Calculated properties

Within r2SCAN+rVV10, GeS (P2_1/m) is found to have a modulus of rigidity of 28 GPa and a Young's modulus (Y) of 66 GPa.